Calculated properties

1. Ga2S4Te (space group C2/m): r2SCAN+D3(BJ) (remark: doubtful: the cell and its end members may not have kept one structure) energy of mixing from Ga2Te5 and Ga2S5 in the C2/m structure -141.8 meV/atom